optB88-vdW//r2SCAN+rVV10 gives a full inhibitor layer of 1,3-diisopropylimidazol-2-ylidene (bound by IiPr → C9H15N2* + ½ H2) on bare (100) face of TiN (1.78 nm² cell, 1.7 molecules per nm²) (remark: r2SCAN+rVV10 missed its lab check on layers' densities and losses; its electronic state is in doubt) an average reaction energy per molecule of -1.59 eV. r2SCAN+rVV10 gives a full inhibitor layer of ethanol (bound by EtOH + OH* → C2H5O* + H2O) on model of the native oxide film on cobalt, wurtzite CoO(0001) with bridging OH at a surface density of 5.7 nm⁻² (1.40 nm² cell, 5.7 molecules per nm²) (remark: this method missed its lab check on layers' densities and losses) an average reaction energy per molecule of -0.06 eV. optB88-vdW//r2SCAN+rVV10 gives a full inhibitor layer of pinacolborane (bound by HBpin → BC6H12O2* + ½ H2) on clean Mo(110) surface (1.54 nm² cell, 2.6 molecules per nm²) (remark: r2SCAN+rVV10 missed its lab check on layers' densities and losses) an average reaction energy per molecule of -1.53 eV. r2SCAN+rVV10 gives a full inhibitor layer of aniline (bound by aniline + OH* → C6H6N* + H2O) on hydroxylated monoclinic HfO2(-111), with 2.3 terminal OH and 2.3 bridging OH per nm² (1.31 nm² cell, 4.6 molecules per nm²) (remark: this method missed its lab check on layers' densities and losses; the full layer is unfavourable at 200 °C and 100 Pa) an average reaction energy per molecule of 0.27 eV. RPBE//r2SCAN+rVV10 gives a full inhibitor layer of aniline (bound by aniline → C6H6N* + ½ H2) on clean Ru(101̄0) surface (0.92 nm² cell, 3.3 molecules per nm²) (remark: r2SCAN+rVV10 missed its lab check on layers' densities and losses; its electronic state is in doubt; this form may be reached only by further steps) an average reaction energy per molecule of 0.01 eV. r2SCAN+rVV10 predicts that a full inhibitor layer of butanethiol (bound by BuSH → C4H9S* + ½ H2) on bare (110) face of NiAl (0.92 nm² cell, 6.5 molecules per nm²) (remark: this method missed its lab check on layers' densities and losses) has an average reaction energy per molecule of -1.33 eV. optB88-vdW//r2SCAN+rVV10 gives a full inhibitor layer of diethyl disulfide (bound by Et2S2 → 2 C2H5S*) on clean Cu(111) surface (1.48 nm² cell, 2.7 molecules per nm²) (remark: r2SCAN+rVV10 missed its lab check on layers' densities and losses) an average reaction energy per molecule of -2.40 eV. RPBE//r2SCAN+rVV10 predicts that a full inhibitor layer of acetic acid (bound by AcOH → C2H3O2* + ½ H2) on clean distorted cubic-phase TaN(100) (1.54 nm² cell, 5.2 molecules per nm²) (remark: r2SCAN+rVV10 missed its lab check on layers' densities and losses; its electronic state is in doubt; r2SCAN+rVV10's magnetism here may be an artefact) has an average reaction energy per molecule of -2.11 eV. r2SCAN+rVV10 gives a full inhibitor layer of 1,2-ethanedithiol (bound by ethanedithiol → C2H5S2* + ½ H2) on clean W(110) surface (1.48 nm² cell, 3.4 molecules per nm²) (remark: this method missed its lab check on layers' densities and losses; a denser layer of further products may form) an average reaction energy per molecule of -3.44 eV. rev-vdW-DF2//r2SCAN+rVV10 gives a full inhibitor layer of butanethiol (bound by BuSH → C4H9S* + ½ H2) on clean Ta(110) surface (1.23 nm² cell, 5.7 molecules per nm²) (remark: r2SCAN+rVV10 missed its lab check on layers' densities and losses) an average reaction energy per molecule of -2.69 eV. rev-vdW-DF2//r2SCAN+rVV10 gives a full inhibitor layer of (dimethylamino)trimethylsilane (bound by SiMe3(NMe2) → SiC5H14N* + ½ H2) on β-Mo₂N-type W₂N(001), tetragonal, bare (1.46 nm² cell, 2.0 molecules per nm²) (remark: r2SCAN+rVV10 missed its lab check on layers' densities and losses; its electronic state is in doubt; the slab has a lower form) an average reaction energy per molecule of -1.45 eV. rev-vdW-DF2//r2SCAN+rVV10 predicts that a full inhibitor layer of (dimethylamino)trimethylsilane (bound by SiMe3(NMe2) → SiC5H14N* + ½ H2) on clean Rh(111) surface (0.99 nm² cell, 2.0 molecules per nm²) (remark: r2SCAN+rVV10 missed its lab check on layers' densities and losses; its electronic state is in doubt) has an average reaction energy per molecule of -0.60 eV. RPBE//r2SCAN+rVV10 predicts that a full inhibitor layer of butylphosphonic acid (bound by BuPO3H2 + OH* → PC4H10O3* + H2O) on native-oxide model for ruthenium consisting of a disordered RuO₂ layer on Ru(0001) with 3.8 OH per square nanometre (1.57 nm² cell, 3.8 molecules per nm²) (remark: r2SCAN+rVV10 missed its lab check on layers' densities and losses; its electronic state is in doubt; one patch of a glass that a learned potential made; sensitive to the site) has an average reaction energy per molecule of 0.22 eV.